Ti₅NbBi₂ (P4̄m2), (110) slab, outermost layer 2 Bi, subsurface 2 Ti and, on the other side, outermost layer 2 Ti, subsurface TiNb
functional: r2SCAN meta-GGA
average surface energy of the two slab faces: 1.47 J/m2
directionally averaged mean tensile surface stress f: 2.4 N/m

FeCoSn₄ (I422), (110) slab, outermost layer 2 Sn, subsurface Sn and FeCo and, on the other side, outermost layer Sn, subsurface FeCo
functional: r2SCAN meta-GGA
average surface energy of the two slab faces: 0.65 J/m2
directionally averaged mean tensile surface stress f: 1.7 N/m

ordered Cd₀.₅Zn₀.₅Te (R3m), (011̄8) slab, outermost layer Te, subsurface CdZnTe and, on the other side, outermost layer CdZnTe, subsurface Te
functional: r2SCAN+rVV10
average surface energy of the two slab faces: 0.38 J/m2
directionally averaged mean tensile surface stress f: 0.3 N/m

SrPd₅ (P6/mmm), (0001) slab, outermost layer SrPd₂, subsurface 3 Pd and, on the other side, outermost layer 3 Pd, subsurface SrPd₂
functional: r2SCAN meta-GGA
average surface energy of the two slab faces: 1.46 J/m2
directionally averaged mean tensile surface stress f: 1.1 N/m

cubic Laves phase NbCo₂, (110) slab, outermost layer half a plane of Co, subsurface NbCo
functional: r2SCAN meta-GGA
average surface energy of the two slab faces: 2.79 J/m2
directionally averaged mean tensile surface stress f: 1.8 N/m

ScAl₃ (scandium trialuminide) (P6₃/mmc), (101̄0) slab, outermost layer Sc, subsurface Al and, on the other side, outermost layer 2 Al, subsurface Sc₂Al₂
functional: r2SCAN meta-GGA
average surface energy of the two slab faces: 1.41 J/m2
directionally averaged mean tensile surface stress f: 1.2 N/m

Ag₂HgSnTe₂Se₂ (C2), (001) slab, outermost layer half a plane of Hg, subsurface Te
functional: r2SCAN+rVV10
average surface energy of the two slab faces: 0.35 J/m2
directionally averaged mean tensile surface stress f: 0.3 N/m

Tb₃Mn₃Ga₂Si (P6̄2m), (0001) slab, outermost layer Tb₃Si, subsurface Mn₃Ga₂ and, on the other side, outermost layer Mn₃Ga₂, subsurface Tb₃Si
functional: r2SCAN meta-GGA
average surface energy of the two slab faces: 1.53 J/m2
directionally averaged mean tensile surface stress f: 0.7 N/m

Mg₂V₄O₉ (C2/c), (001) slab, outermost layer Mg, subsurface 3 O and, on the other side, outermost layer V, subsurface 3 O and V
functional: r2SCAN meta-GGA
average surface energy of the two slab faces: 1.29 J/m2
directionally averaged mean tensile surface stress f: -2.2 N/m

La2PS (P4/mmm), (001) surface, ending in LaS over LaP and, on the other side, ending in LaP over LaS
functional: r2SCAN+rVV10
average surface energy of the two slab faces: 0.86 J/m2
directionally averaged mean tensile surface stress f: 1.2 N/m

Ti4Fe5Al (P4/mmm), (100) surface, ending in Ti4Al over 5 Fe and, on the other side, ending in 5 Fe over Ti4Al
functional: r2SCAN meta-GGA
average surface energy of the two slab faces: 3.43 J/m2
directionally averaged mean tensile surface stress f: 2.4 N/m

TbRh₂B₂C (I4/mmm), (101) slab, outermost layer Rh, subsurface B and, on the other side, outermost layer Tb, subsurface Rh
functional: r2SCAN meta-GGA
average surface energy of the two slab faces: 2.20 J/m2
directionally averaged mean tensile surface stress f: 2.0 N/m

Ca₃Ga₃Ge₃O₁₄ (P321), (112̄0) slab, outermost layer Ga, subsurface 2 Ca and, on the other side, outermost layer 2 O, subsurface 2 Ga
functional: r2SCAN meta-GGA
average surface energy of the two slab faces: 0.88 J/m2
directionally averaged mean tensile surface stress f: 0.6 N/m

KEuCu₂Te₄ (P4mm), (001) slab, outermost layer 2 Te, subsurface Eu and, on the other side, outermost layer K, subsurface Te
functional: r2SCAN+rVV10
average surface energy of the two slab faces: 0.47 J/m2
directionally averaged mean tensile surface stress f: 0.1 N/m

Y₂MnCoSi₂C (Cm), (201̄) slab, outermost layer C, subsurface Y and Mn and, on the other side, outermost layer Y, subsurface Co
functional: r2SCAN meta-GGA
average surface energy of the two slab faces: 1.99 J/m2
directionally averaged mean tensile surface stress f: 0.6 N/m

Sr8Rh5 (Pm-3m), (100) surface, ending in 4 Sr over 3 Rh and, on the other side, ending in 2 Rh over 4 Sr
functional: r2SCAN meta-GGA
average surface energy of the two slab faces: 0.80 J/m2
directionally averaged mean tensile surface stress f: -1.2 N/m